Within HSE06, MnS6F2 in C2/m (-3.6% biaxial strain in the (010) plane, other dimensions held) is found to have a net spin moment of 0.56 μB per atom.

Within PBEsol, Ca3ZnO in #221 ((110)-plane biaxial strain: +2%) is found to have an electronic density of states near the Fermi level (within about 0.2 eV) of 0.660 states/eV per atom, a strain energy E_s of 5.508 meV/atom and a ⟨σ_∥⟩ (tension positive) of 2.027 GPa.

UZnGa in #194 was studied in PBEsol+D3(BJ)-ATM, where its net spin moment equals 0.73 μB per atom.

Ta2WTiSe8 in #187 was studied in r2SCAN+D3(BJ), where its formation enthalpy equals -0.89 eV/atom.

Within PBEsol+DMFT, LiRuS3 in R-3 is found to have a largest long-lived d-shell local moment in the paramagnetic state of 0.211 Bohr magnetons, a largest instantaneous d-electron local moment of 1.571 Bohr magnetons and a quasiparticle mass enhancement of 1.149.

Ir3Co4 in #71 (at p = 6 GPa) was studied in PBEsol, where its first-shell Co bond distance (max.) equals 2.592 Å and its relative volume change equals -1.906 %.

Within PET-OMat-S (machine-learned potential), Hf5CrN6 in C2/m (remark: not the ground state) is found to have a mean atomic volume of 11.2 Å3/atom.

Within r2SCAN, BAlPSb in P-4m2 is found to have a mean atomic volume of 19.4 Å3/atom.